Relaxed structures from a DFT study of Mo on In's site in InAlP2 (P-4m2)

They can include metastable forms and reference structures, such as a clean host or a free molecule. Learned potentials proposed many of the starting structures, and made any amorphous part.

A periodic cell (Al24In23MoP48, atomic moments summing to 2.3 μB), relaxed in r2SCAN:
96
Lattice="0 8.0328 11.3876 8.0328 -12.0491 0 8.0328 12.0491 0" pbc="T T T"
In 8.032 -8.118 0.016
In 4.007 -4.008 0.001
In 8.032 -4.04 0.008
In 12.055 -4.009 -0.001
In 8.034 4.046 0.004
In 8.034 8.12 0.009
Mo 8.02 12.048 0.023
P 8.033 -6.073 1.545
P 4 -1.997 1.547
P 8.031 -2.015 1.546
P 12.064 -1.996 1.545
P 4.004 1.998 1.545
P 8.031 2.023 1.546
P 12.061 1.997 1.543
P 4.015 6.023 1.54
P 12.045 6.023 1.542
P 8.03 6.076 1.544
P 8.035 -10.177 1.561
P 8.029 10.173 1.556
Al 6.019 -6.028 2.838
Al 10.042 -6.029 2.842
Al 6.014 -1.998 2.834
Al 10.047 -1.999 2.834
Al 6.016 2.009 2.839
Al 10.046 2.01 2.836
Al 6.02 6.029 2.843
Al 10.038 6.031 2.843
Al 2.011 1.984 2.864
Al 14.054 1.986 2.861
Al 6.021 10.061 2.867
Al 10.038 10.062 2.862
P 6.023 -4.012 4.124
P 10.04 -4.012 4.125
P 6.016 0.005 4.142
P 10.048 0.005 4.138
P 2.007 4.008 4.132
P 6.025 4.019 4.142
P 10.038 4.018 4.138
P 14.059 4.01 4.13
P 6.031 8.034 4.139
P 10.035 8.041 4.136
P 2.013 -0.004 4.179
P 14.05 -0.001 4.177
In 8.03 -4.016 5.673
In 4.024 -0.003 5.718
In 8.033 0.012 5.677
In 12.037 -0.003 5.714
In 4.013 4.023 5.696
In 8.032 4.022 5.7
In 12.05 4.018 5.69
In 4.013 8.033 5.685
In 8.033 8.035 5.697
In 12.051 8.032 5.685
In 8.031 12.041 5.72
In 8.032 16.053 5.68
P 8.03 -6.033 7.214
P 8.031 -2.001 7.21
P 8.031 2.007 7.244
P 12.048 6.029 7.245
P 4.019 2.015 7.253
P 12.046 2.014 7.251
P 4.006 6.034 7.252
P 8.027 6.032 7.255
P 4.002 10.027 7.255
P 8.028 10.027 7.263
P 12.057 10.024 7.254
P 8.029 14.06 7.25
Al 6.047 -2.014 8.526
Al 10.011 -2.015 8.53
Al 10.036 2.003 8.547
Al 1.98 6.029 8.53
Al 10.041 6.023 8.547
Al 14.073 6.029 8.521
Al 6.012 10.039 8.55
Al 10.045 10.04 8.548
Al 10.038 14.062 8.547
Al 6.027 2.004 8.55
Al 6.013 6.023 8.55
Al 6.022 14.064 8.55
P 6.034 -0.015 9.833
P 10.03 -0.013 9.836
P 2.002 4.027 9.833
P 6.023 4.013 9.845
P 10.041 4.012 9.842
P 14.064 4.033 9.833
P 1.848 8.033 9.846
P 5.987 8.032 9.846
P 10.069 8.032 9.843
P 14.206 8.031 9.833
P 6.024 12.051 9.84
P 10.046 12.052 9.84
In 3.926 8.032 11.367
In 8.027 8.036 11.384
In 12.128 8.032 11.362
In 4.01 12.042 11.386
In 12.059 12.043 11.386

A periodic cell (Al24In23MoP48, charge +2, atomic moments summing to 0.9 μB), relaxed in r2SCAN:
96
Lattice="0 8.0328 11.3876 8.0328 -12.0491 0 8.0328 12.0491 0" pbc="T T T"
In 4.03 -4.031 0.001
In 12.029 -4.03 0.001
In 4.024 0.005 0.044
In 8.03 0.009 0.015
In 12.038 0.003 0.046
Mo 16.053 0.003 0.011
In 4.03 4.032 0.006
In 8.031 4.048 0.001
In 12.036 4.033 0.005
P 8.029 -10.208 1.488
P 8.032 -6.075 1.546
P 4.023 -2.018 1.544
P 8.029 -2.024 1.536
P 12.034 -2.02 1.546
P 8.032 10.205 1.474
P 4.024 2.021 1.553
P 8.032 2.034 1.556
P 12.04 2.024 1.553
P 4.013 6.026 1.559
P 12.046 6.026 1.561
P 8.029 6.079 1.558
Al 6.021 -6.039 2.843
Al 10.038 -6.039 2.845
Al 6.034 -2.008 2.846
Al 10.021 -2.013 2.848
Al 5.981 10.065 2.848
Al 10.077 10.071 2.849
Al 2.046 1.979 2.858
Al 6.03 2.022 2.864
Al 10.03 2.019 2.864
Al 14.015 1.979 2.86
Al 6.016 6.046 2.852
Al 10.041 6.046 2.852
P 6.024 -4.024 4.127
P 10.04 -4.027 4.131
P 6.023 -0.001 4.139
P 10.038 -0.006 4.139
P 1.995 3.996 4.13
P 6.021 4.041 4.146
P 10.04 4.037 4.146
P 14.065 3.999 4.128
P 6.036 8.06 4.134
P 10.026 8.064 4.13
P 2.011 -0.004 4.168
P 14.05 -0.01 4.165
In 8.03 -4.011 5.672
In 4.041 0 5.716
In 8.03 0.019 5.685
In 12.019 0.002 5.713
In 4.007 4.013 5.694
In 8.031 4.022 5.698
In 12.054 4.012 5.692
In 4.012 8.042 5.683
In 8.032 8.04 5.701
In 12.051 8.045 5.678
In 8.029 12.048 5.716
In 8.03 16.048 5.688
P 8.028 -6.018 7.224
P 8.034 -2.01 7.231
P 8.029 2.009 7.241
P 8.027 6.031 7.245
P 12.063 6.044 7.247
P 8.031 14.063 7.249
P 4.01 2.014 7.252
P 12.05 2.014 7.251
P 3.99 6.039 7.253
P 4.002 10.026 7.267
P 8.032 10.037 7.254
P 12.063 10.023 7.265
Al 6.05 -1.967 8.533
Al 10.015 -1.972 8.537
Al 6.025 2.018 8.536
Al 10.034 2.019 8.531
Al 1.976 5.99 8.534
Al 6.013 6.018 8.535
Al 10.039 6.02 8.533
Al 14.076 5.994 8.528
Al 6.021 10.052 8.547
Al 10.042 10.051 8.547
Al 10.035 14.048 8.542
Al 6.022 14.052 8.539
P 6.01 0.006 9.841
P 10.059 0.007 9.837
P 2.022 4.012 9.84
P 6.021 4.016 9.832
P 10.041 4.017 9.83
P 14.037 4.019 9.836
P 5.992 8.033 9.829
P 10.07 8.033 9.83
P 6.023 12.055 9.84
P 10.04 12.052 9.842
P 1.823 8.03 9.919
P 14.233 8.041 9.906
In 8.036 -0.007 11.339
In 8.029 16.069 11.336
In 8.032 3.993 11.377

A periodic cell (Al12In11MoP24, charge +2, net moment 1 μB), relaxed in HSE06 with forces of up to 0.11 eV/Å left:
48
Lattice="-4.0164 -8.0328 -5.6938 4.0164 -8.0328 5.6938 -8.0328 4.0164 5.6938" pbc="T T T"
Al -6.088 -6.059 -2.85
P -2.026 -12.012 -1.555
P -2.058 -4.067 -1.569
P -6.08 -4.04 -1.572
P -6.02 -8.043 -1.549
P -2.012 -8.044 -1.537
In -4.028 -12.02 0.004
In -4.022 -8.042 0.02
In -8.052 -4.022 0.04
In -4.062 -4.041 -0.004
Mo -0.012 -0.003 0.013
P -0.002 -1.863 1.448
P -0.022 -14.216 1.457
P -8.012 -6.039 1.54
P -4.002 -6.031 1.55
P -8.027 -1.993 1.531
P -4.03 -2.026 1.527
P 0.02 -10.069 1.57
P -4.031 -10.048 1.583
P 0.03 -6.001 1.56
Al -2.007 -10.049 2.849
Al -10 -5.992 2.829
Al -6.001 -6.01 2.847
Al -1.99 -6.007 2.841
Al -10.015 -2.058 2.829
Al -6.028 -2.02 2.845
Al -2.045 -1.984 2.831
Al -6.047 -9.994 2.857
P -1.934 -8.028 4.127
P -6.027 -4.013 4.147
P -1.983 -3.99 4.115
P -6.022 -0.013 4.144
P -6.232 -12.04 4.222
P -5.989 -8.013 4.154
P 2.202 -8.039 4.213
In -8.018 -8.016 5.637
In -8.053 -0.021 5.629
In -3.961 -8.022 5.68
In -8.021 -4.021 5.702
In -4.001 -4.004 5.662
In -4.015 -0.006 5.69
In 0.014 -8.021 5.751
P -4.014 -6.01 7.221
P -4.002 -2.016 7.235
P -0.045 -5.989 7.252
Al -5.989 -6.086 8.536
Al -5.983 -1.953 8.538
Al -2.056 -6.057 8.551

A periodic cell (Al12In11MoP24, charge +1, net moment 2 μB), relaxed in HSE06:
48
Lattice="-4.0164 -8.0328 -5.6938 4.0164 -8.0328 5.6938 -8.0328 4.0164 5.6938" pbc="T T T"
Al -6.058 -6.05 -2.859
P -2.02 -12.021 -1.562
P -6.022 -8.038 -1.553
P -2.034 -4.051 -1.571
P -6.05 -4.037 -1.567
P -2.011 -8.04 -1.544
In -4.019 -12.034 0.002
In -4.021 -8.042 0.013
In 0.006 -8.037 0.008
In -8.051 -4.021 0.012
In -4.035 -4.03 -0.009
Mo -0.012 -0.001 0.009
P -0.003 -1.904 1.449
P -0.018 -14.163 1.454
P -8.018 -6.03 1.54
P -4.004 -6.027 1.546
P -8.027 -2.006 1.538
P -4.026 -2.019 1.532
P 0.015 -10.059 1.564
P -4.031 -10.05 1.575
P 0.03 -6.01 1.556
Al -10.022 -5.999 2.823
Al -6.009 -6.018 2.845
Al -1.991 -6.016 2.841
Al -10.034 -2.045 2.823
Al -6.024 -2.017 2.844
Al -2.026 -1.988 2.826
Al -6.048 -10.021 2.866
Al -2.007 -10.046 2.851
P -6.005 -8.02 4.149
P -1.969 -8.028 4.138
P -6.028 -4.016 4.145
P -1.988 -3.997 4.119
P -6.025 -0.011 4.141
P -6.162 -12.048 4.231
P 2.131 -8.031 4.22
In -8.027 -8.031 5.661
In -3.988 -8.03 5.688
In 0.017 -8.024 5.723
In -4.005 -4.008 5.671
In -8.043 -0.003 5.656
In -4.016 -0.002 5.688
P -4.016 -6.016 7.227
P -4.006 -2.01 7.233
P -0.035 -6.003 7.253
Al -5.997 -6.052 8.546
Al -5.987 -1.981 8.546
Al -2.048 -6.038 8.557

A periodic cell (Al12In11MoP24, net moment 3 μB), relaxed in HSE06:
48
Lattice="-4.0164 -8.0328 -5.6938 4.0164 -8.0328 5.6938 -8.0328 4.0164 5.6938" pbc="T T T"
Al -1.998 -10.025 -2.827
Al -6.032 -6.037 -2.833
Al -1.999 -6.036 -2.825
P -1.997 -12.056 -1.552
P -6.027 -8.029 -1.528
P -2.002 -8.032 -1.519
P -6.068 -4.023 -1.537
P -2.015 -4.013 -1.545
In -4.001 -12.055 0
In -4.016 -8.037 0.022
In 0.01 -8.034 0.023
In -8.131 -4.014 -0.024
In -4.033 -4.011 -0.002
In -0.008 -3.93 0.011
Mo -0.02 0.008 0.012
P 0.007 -10.082 1.537
P -8.043 -6.013 1.539
P 0.015 -5.985 1.535
P -8.042 -2.011 1.536
P -4.014 -2 1.546
P 0.007 -14.183 1.562
P -4.012 -10.055 1.561
P -4.013 -6.017 1.553
P 0.011 -1.871 1.552
Al -1.996 -10.052 2.85
Al -6.047 -10.048 2.831
Al -6.031 -6.026 2.842
Al -1.991 -6.024 2.841
Al -6.033 -2.003 2.838
Al -2.008 -1.987 2.854
P -6.186 -12.057 4.138
P -6.028 -8.044 4.134
P -1.957 -8.037 4.142
P 2.148 -8.041 4.12
P -6.035 -4.014 4.136
P -1.987 -4.012 4.13
P -6.047 0.011 4.134
In -8.024 -8.115 5.704
In -3.997 -8.047 5.663
In 0.092 -8.037 5.671
In -4.01 -4.015 5.663
In -4.037 0.014 5.684
P -4.018 -6.032 7.197
P 0.004 -6.035 7.236
P -4.017 -2.005 7.207
Al -6.005 -6.041 8.518
Al -2.03 -6.027 8.511
Al -6.003 -2.003 8.522

A periodic cell (Al12In11MoP24, charge -2, net moment 1 μB), relaxed in HSE06:
48
Lattice="-4.0164 -8.0328 -5.6938 4.0164 -8.0328 5.6938 -8.0328 4.0164 5.6938" pbc="T T T"
Al -2.044 -10.037 -2.858
Al -5.977 -6.044 -2.871
Al -2.044 -6.029 -2.856
P -1.994 -12.065 -1.572
P -6.025 -4.03 -1.55
P -1.988 -4.011 -1.556
P -6.027 -8.039 -1.538
P -1.998 -8.034 -1.539
In -8.116 -4.013 -0.062
In -0.012 -12.145 0.045
In -4.01 -8.051 0.005
In -0.004 -8.041 0.026
In -4 -4.005 -0.014
Mo -0.006 -0.004 0.007
In -0.003 -3.925 0.051
P 0.008 -14.234 1.487
P 0.009 -10.067 1.546
P -8.051 -6.008 1.537
P -4.016 -6.025 1.545
P 0.014 -6.012 1.544
P -8.049 -2.028 1.548
P 0.009 -1.833 1.49
P -4.012 -10.066 1.554
P -4.008 -2.002 1.552
Al -1.994 -10.052 2.846
Al -6.044 -6.037 2.837
Al -1.994 -6.042 2.842
Al -6.033 -2.002 2.833
Al -1.965 -1.995 2.822
Al -6.043 -10.088 2.863
Al 2.022 -6.072 2.867
P -6.05 -8.047 4.131
P -6.038 -4.021 4.135
P -1.99 -4.023 4.129
P -6.046 0.006 4.132
P -6.196 -12.058 4.193
P -2.003 -8.044 4.153
P 2.171 -8.042 4.198
In 0.086 -8.037 5.65
In -4.034 -8.055 5.681
In -4.01 -4.025 5.675
In 0.029 -4.046 5.688
In -4.035 0.006 5.686
P -4.019 -6.038 7.218
P 0.011 -6.049 7.249
P -4.018 -2.014 7.222
Al -2.018 -5.995 8.544
Al -6.008 -5.996 8.559

A periodic cell (Al12In11MoP24, charge +3), relaxed in HSE06 with forces of up to 0.20 eV/Å left:
48
Lattice="-4.0164 -8.0328 -5.6938 4.0164 -8.0328 5.6938 -8.0328 4.0164 5.6938" pbc="T T T"
Al -6.107 -6.072 -2.836
P -2.035 -12.011 -1.553
P -2.068 -4.076 -1.577
P -6.067 -4.043 -1.584
P -2.023 -8.051 -1.533
P -6.013 -8.048 -1.544
In -4.037 -12.011 0.003
In -4.024 -8.041 0.033
In -4.063 -4.051 -0.003
Mo -0.029 -0.003 0.011
In -8.01 -4.022 0.058
P -0.022 -14.226 1.409
P 0.01 -1.858 1.392
P -8.007 -6.046 1.538
P -8.022 -1.986 1.529
P -4.031 -2.036 1.526
P -4.033 -10.053 1.596
P 0.017 -10.056 1.575
P -4.001 -6.032 1.555
P 0.032 -6.013 1.567
Al -6.048 -9.962 2.845
Al -9.978 -5.99 2.834
Al -5.997 -6.005 2.847
Al -1.99 -6.004 2.838
Al -9.997 -2.071 2.833
Al -6.026 -2.024 2.843
Al -2.059 -1.975 2.832
Al -2.007 -10.042 2.856
P -1.938 -8.02 4.126
P -6.029 -4.011 4.143
P -1.973 -3.983 4.099
P -6.017 -0.018 4.149
P -5.981 -8.006 4.162
P -6.259 -12.039 4.297
P 2.199 -8.039 4.26
In -8.016 -7.983 5.622
In -3.996 -3.999 5.639
In -8.056 -0.059 5.61
In -3.954 -8.014 5.685
In -8.018 -4.019 5.696
In -4.012 -0.012 5.693
In -0.025 -8.023 5.775
P -4.011 -5.99 7.217
P -3.995 -2.03 7.234
P -0.052 -5.974 7.259
Al -5.987 -6.107 8.519
Al -2.065 -6.084 8.54
Al -5.975 -1.933 8.52

A periodic cell (Al12In11MoP24, charge -3), relaxed in HSE06:
48
Lattice="-4.0164 -8.0328 -5.6938 4.0164 -8.0328 5.6938 -8.0328 4.0164 5.6938" pbc="T T T"
Mo -4.023 -8.03 -5.685
Al -5.958 -6.045 -2.868
Al -2.043 -10.025 -2.844
Al -2.039 -6.023 -2.843
P -1.989 -12.072 -1.578
P -1.973 -3.992 -1.555
P -6.027 -8.03 -1.524
P -1.998 -8.026 -1.521
P -6.01 -4.024 -1.547
In -8.131 -4 -0.087
In -4.011 -8.051 0.02
In -0.001 -8.035 0.035
In -3.986 -3.988 -0.012
In -0.022 -12.155 0.059
In -0.001 -3.9 0.069
P 0.025 -14.247 1.503
P 0.007 -10.06 1.548
P -8.062 -5.989 1.533
P -4.019 -6.014 1.547
P 0.01 -6.007 1.546
P -8.058 -2.026 1.544
P 0.02 -1.803 1.508
P -4.007 -10.074 1.56
P -4.001 -1.985 1.56
Al -6.056 -6.032 2.83
Al -1.998 -6.043 2.845
Al -6.039 -1.99 2.822
Al -1.953 -1.978 2.826
Al -6.056 -10.092 2.853
Al -1.991 -10.048 2.851
P -6.073 -8.048 4.12
P -6.047 -4.013 4.124
P -1.985 -4.021 4.123
P -6.057 0.019 4.124
P -6.222 -12.054 4.178
P -2.014 -8.042 4.16
P 2.19 -8.037 4.195
In 0.095 -8.029 5.638
In -4.054 -8.056 5.671
In 0.036 -4.051 5.686
In -4.014 -4.023 5.66
In -4.048 0.022 5.684
P -4.024 -6.034 7.204
P -4.026 -2.011 7.205
P 0.024 -6.049 7.255
Al -2.021 -5.983 8.53
Al -5.999 -5.979 8.556
Al -6.006 -2.065 8.558

A periodic cell (Al12In11MoP24, charge -1, net moment 2 μB), relaxed in HSE06:
48
Lattice="-4.0164 -8.0328 -5.6938 4.0164 -8.0328 5.6938 -8.0328 4.0164 5.6938" pbc="T T T"
Al -6.002 -6.041 -2.857
Al -2.021 -10.027 -2.844
Al -2.023 -6.029 -2.841
P -1.995 -12.055 -1.558
P -6.035 -4.025 -1.551
P -6.025 -8.03 -1.534
P -2.002 -8.031 -1.531
P -1.99 -4.008 -1.548
In -8.114 -4.013 -0.056
In -0.004 -12.136 0.042
In -4.013 -8.041 0.014
In 0.003 -8.034 0.022
In -4.009 -4.003 -0.012
In 0.002 -3.921 0.049
P 0.009 -14.212 1.524
P 0.009 -10.064 1.542
P -8.045 -6.006 1.536
P -4.015 -6.017 1.546
P 0.014 -6.002 1.542
P -8.044 -2.021 1.539
P -4.01 -1.997 1.546
P 0.011 -1.842 1.526
P -4.014 -10.057 1.558
Al -6.048 -10.065 2.848
Al -1.994 -10.047 2.846
Al -6.037 -6.03 2.839
Al -1.995 -6.034 2.842
Al -6.031 -1.999 2.833
Al -1.985 -1.988 2.838
P -6.044 -8.042 4.134
P -1.996 -8.039 4.149
P -6.036 -4.015 4.133
P -1.992 -4.016 4.127
P -6.046 0.009 4.135
P -6.183 -12.057 4.164
P 2.147 -8.033 4.159
In -4.025 -8.048 5.678
In 0.078 -8.034 5.651
Mo 4 -8.028 5.696
In -4.011 -4.018 5.668
In 0.018 -4.031 5.69
In -4.035 0.013 5.685
P -4.02 -6.029 7.212
P 0.005 -6.039 7.241
P -4.021 -2.008 7.215
Al -6.006 -6.012 8.543
Al -2.024 -6.01 8.531
Al -6.007 -2.023 8.545

A periodic cell (Al12In11MoP24, charge -1), relaxed in HSE06:
48
Lattice="-4.0164 -8.0328 -5.6938 4.0164 -8.0328 5.6938 -8.0328 4.0164 5.6938" pbc="T T T"
Al -2.037 -10.034 -2.884
Al -6.001 -6.036 -2.881
Al -2.041 -6.03 -2.88
P -2.002 -12.036 -1.564
P -6.024 -8.037 -1.559
P -2.009 -8.035 -1.559
P -6.028 -4.03 -1.562
P -2.006 -4.029 -1.557
In -4 -12.06 -0.004
In 0 -12.093 0.021
In -4.017 -8.04 0.001
In -0.006 -8.033 0.01
In -8.075 -4.016 -0.034
In -4.015 -4.008 -0.01
In -0.001 -3.97 0.022
P -0.009 -14.198 1.449
P -0.005 -1.864 1.449
P -8.034 -6.019 1.537
P -4.013 -6.021 1.543
P -8.038 -2.015 1.542
P -4.025 -2.007 1.548
P -4.02 -10.053 1.557
P 0.015 -10.047 1.554
P 0.021 -6.017 1.555
Al -1.998 -10.046 2.845
Al -6.03 -6.029 2.84
Al -1.996 -6.028 2.842
Al -6.033 -2.004 2.843
Al -1.984 -1.998 2.81
Al -6.034 -10.066 2.876
Al 2.021 -10.02 2.877
Al 2.025 -6.046 2.877
P -6.026 -8.031 4.14
P -1.998 -8.034 4.143
P -6.031 -4.019 4.139
P -1.995 -4.008 4.128
P -6.032 0.001 4.14
P -6.163 -12.046 4.23
P 2.141 -8.031 4.228
In -4.016 -8.036 5.691
In 0.047 -8.032 5.676
Mo 4.011 -8.033 5.693
In -4.01 -4.014 5.683
In -4.02 0.001 5.686
P -4.016 -6.023 7.238
P -0.014 -6.027 7.248
P -4.01 -2.008 7.239
Al -2.02 -5.998 8.567

A periodic cell (Al12In11MoP24, charge -2, net moment 5 μB), relaxed in HSE06:
48
Lattice="-4.0164 -8.0328 -5.6938 4.0164 -8.0328 5.6938 -8.0328 4.0164 5.6938" pbc="T T T"
P -3.993 -6.235 -4.168
Al -2.046 -10.032 -2.851
Al -5.972 -6.041 -2.871
Al -2.035 -6.021 -2.85
P -1.987 -12.066 -1.563
P -6.019 -4.021 -1.557
P -6.028 -8.031 -1.535
P -1.992 -8.028 -1.542
P -1.978 -3.998 -1.548
In -8.099 -4.006 -0.052
In -4.003 -8.036 -0.006
In -0.004 -8.033 0.026
In -3.999 -4.003 -0.018
In -0.011 -12.177 0.075
In -0.01 -3.885 0.088
P 0.004 -10.066 1.53
P -4.01 -10.048 1.538
P -8.053 -6.005 1.538
P -4.021 -6.019 1.544
P 0.006 -6.003 1.538
P -8.045 -2.013 1.541
P -0.001 -1.789 1.533
P -4.013 -2.003 1.553
Al -6.035 -10.064 2.847
Al -1.995 -10.044 2.842
Al -6.045 -6.033 2.842
Al -1.999 -6.046 2.845
Al -6.035 -1.988 2.841
Al -1.971 -1.991 2.829
Al 2.008 -10.019 2.86
Al 2.011 -6.057 2.863
P -6.106 -12.043 4.136
P -6.06 -8.042 4.137
P 2.087 -8.04 4.148
P -6.037 -4.012 4.136
P -1.997 -4.027 4.129
P -6.056 0.017 4.149
P -2.008 -8.044 4.157
In -4.038 -8.038 5.68
In 0.079 -8.038 5.662
In -4.01 -4.024 5.677
In 0.025 -4.036 5.682
In -4.034 0.01 5.689
P -4.022 -6.027 7.228
P 0.016 -6.041 7.24
P -4.025 -2.014 7.221
Al -2.008 -6.001 8.539
Mo -4.022 -4.015 11.348

A periodic cell (Al12In11MoP24, net moment 1 μB), relaxed in HSE06:
48
Lattice="-4.0164 -8.0328 -5.6938 4.0164 -8.0328 5.6938 -8.0328 4.0164 5.6938" pbc="T T T"
Al -6.024 -6.049 -2.884
P -2.013 -12.024 -1.575
P -6.017 -8.039 -1.565
P -2.002 -8.038 -1.562
P -6.019 -4.039 -1.58
P -2.003 -4.035 -1.574
In -4.01 -12.045 -0.009
In -4.011 -8.04 -0.005
In -8.046 -4.021 -0.03
In -4.008 -4.019 -0.022
P -0.003 -14.179 1.44
P 0.002 -1.886 1.442
P 0.017 -10.053 1.548
P -8.016 -6.021 1.528
P -4.003 -6.024 1.533
P 0.031 -6.018 1.546
P -8.026 -2.017 1.533
P -4.016 -2.012 1.531
P -4.021 -10.048 1.555
Al -1.998 -10.046 2.838
Al -10.036 -6.004 2.805
Al -6.012 -6.026 2.838
Al -1.989 -6.025 2.832
Al -10.047 -2.028 2.813
Al -6.02 -2.012 2.833
Al -1.997 -1.996 2.81
Al -6.035 -10.046 2.865
P -6.016 -8.027 4.14
P -1.984 -8.033 4.133
P -6.021 -4.017 4.135
P -1.991 -4.005 4.117
P -6.021 -0.007 4.133
P -6.146 -12.048 4.228
P 2.128 -8.029 4.212
In -8.035 -8.056 5.682
In -4 -8.037 5.685
In 0.033 -8.025 5.688
Mo 4.008 -8.033 5.682
In -8.026 -4.021 5.691
In -4.002 -4.015 5.675
In -8.027 0.026 5.685
In -4.01 0 5.68
P -4.01 -6.024 7.229
P -0.022 -6.014 7.243
P -4.003 -2.008 7.229
Al -6.001 -6.023 8.547
Al -5.992 -2.001 8.55
Al -2.029 -6.019 8.558

A periodic cell (Al12In11MoP24, charge +2, net moment 1 μB), relaxed in DD-RSH-CAM:
48
Lattice="-4.0164 -8.0328 -5.6938 4.0164 -8.0328 5.6938 -8.0328 4.0164 5.6938" pbc="T T T"
Al -6.086 -6.059 -2.847
P -2.024 -12.018 -1.557
P -6.023 -8.047 -1.557
P -2.062 -4.06 -1.572
P -6.076 -4.039 -1.579
P -2.012 -8.045 -1.54
In -4.029 -12.019 0.005
In -4.025 -8.041 0.019
In -8.048 -4.023 0.04
In -4.066 -4.043 0
Mo -0.014 -0.001 0.01
P 0 -1.865 1.45
P -0.021 -14.214 1.462
P -8.017 -6.04 1.548
P -8.033 -1.994 1.537
P -4.028 -2.027 1.536
P 0.015 -10.062 1.579
P -4.029 -10.045 1.588
P -4.004 -6.032 1.559
P 0.028 -6.009 1.569
Al -10.001 -5.995 2.835
Al -6.005 -6.01 2.847
Al -1.991 -6.003 2.839
Al -10.016 -2.055 2.835
Al -6.031 -2.019 2.841
Al -2.043 -1.988 2.83
Al -6.042 -9.995 2.858
Al -2.009 -10.049 2.852
P -5.984 -8.013 4.147
P -1.933 -8.024 4.113
P -6.022 -4.011 4.136
P -1.985 -3.991 4.113
P -6.023 -0.012 4.134
P -6.231 -12.042 4.216
P 2.196 -8.039 4.208
In -8.012 -8.009 5.638
In -8.052 -0.029 5.63
In -3.954 -8.027 5.678
In -8.015 -4.021 5.699
In -4.002 -4.002 5.665
In -4.018 -0.003 5.689
In 0.007 -8.023 5.752
P -4.012 -6.014 7.225
P -3.998 -2.011 7.243
P -0.039 -5.989 7.256
Al -5.99 -6.084 8.531
Al -2.052 -6.057 8.546
Al -5.983 -1.955 8.535

A periodic cell (Al12In11MoP24, charge +1, net moment 2 μB), relaxed in DD-RSH-CAM:
48
Lattice="-4.0164 -8.0328 -5.6938 4.0164 -8.0328 5.6938 -8.0328 4.0164 5.6938" pbc="T T T"
Al -6.057 -6.051 -2.861
P -2.02 -12.019 -1.569
P -6.022 -8.038 -1.559
P -2.011 -8.04 -1.55
P -2.035 -4.053 -1.578
P -6.051 -4.038 -1.574
In -4.019 -12.034 0.002
In -4.021 -8.043 0.014
In 0.006 -8.037 0.008
In -8.054 -4.022 0.01
In -4.035 -4.03 -0.01
Mo -0.012 -0.001 0.009
P -0.019 -14.167 1.455
P -8.017 -6.03 1.545
P -8.027 -2.007 1.543
P -4.026 -2.019 1.538
P -0.003 -1.901 1.451
P -4.033 -10.051 1.583
P 0.016 -10.06 1.572
P -4.004 -6.027 1.552
P 0.031 -6.009 1.562
Al -10.023 -5.998 2.821
Al -6.009 -6.018 2.846
Al -1.99 -6.016 2.841
Al -10.035 -2.046 2.821
Al -6.025 -2.017 2.844
Al -2.025 -1.987 2.823
Al -6.049 -10.023 2.869
Al -2.007 -10.046 2.852
P -6.005 -8.019 4.144
P -1.967 -8.028 4.132
P -6.029 -4.016 4.139
P -1.987 -3.995 4.112
P -6.025 -0.011 4.135
P -6.167 -12.047 4.229
P 2.135 -8.031 4.218
In -8.027 -8.033 5.661
In -3.986 -8.03 5.687
In 0.021 -8.023 5.722
In -4.003 -4.008 5.67
In -8.044 -0.001 5.655
In -4.016 -0.002 5.688
P -4.016 -6.016 7.233
P -4.006 -2.01 7.239
P -0.038 -6.003 7.26
Al -5.996 -6.051 8.549
Al -5.986 -1.982 8.55
Al -2.049 -6.036 8.56

A periodic cell (Al12In11MoP24, charge -1), relaxed in DD-RSH-CAM:
48
Lattice="-4.0164 -8.0328 -5.6938 4.0164 -8.0328 5.6938 -8.0328 4.0164 5.6938" pbc="T T T"
Al -2.037 -10.035 -2.882
Al -6.003 -6.035 -2.882
Al -2.044 -6.03 -2.879
P -2.003 -12.037 -1.573
P -6.025 -8.038 -1.566
P -2.002 -8.034 -1.567
P -6.03 -4.03 -1.566
P -2 -4.027 -1.569
In -4.002 -12.058 -0.004
In -0.006 -12.106 0.023
In -4.013 -8.041 -0.008
In -0.005 -8.036 0.01
In -8.08 -4.014 -0.036
In -4.009 -4.011 -0.017
In -0.003 -3.956 0.023
P -0.011 -14.207 1.456
P -8.032 -6.016 1.546
P -4.011 -6.023 1.546
P -4.019 -2.009 1.549
P -0.001 -1.853 1.453
P 0.009 -10.056 1.555
P -4.024 -10.049 1.562
P 0.021 -6.01 1.551
P -8.037 -2.018 1.555
Al -2.002 -10.045 2.845
Al -6.026 -6.03 2.844
Al -1.993 -6.028 2.841
Al -6.026 -2.004 2.843
Al -1.981 -2 2.809
Al -6.034 -10.067 2.882
Al 2.015 -10.02 2.873
Al 2.022 -6.045 2.875
P -6.03 -8.031 4.139
P -2 -8.033 4.141
P -6.028 -4.017 4.138
P -1.999 -4.008 4.124
P -6.033 0.001 4.135
P -6.17 -12.048 4.23
P 2.145 -8.031 4.217
In -4.017 -8.039 5.697
In 0.055 -8.03 5.672
Mo 4.004 -8.029 5.689
In -4.008 -4.016 5.693
In -4.018 0.003 5.688
P -4.017 -6.028 7.249
P -4.01 -2.004 7.247
P -0.016 -6.029 7.254
Al -2.019 -5.996 8.57
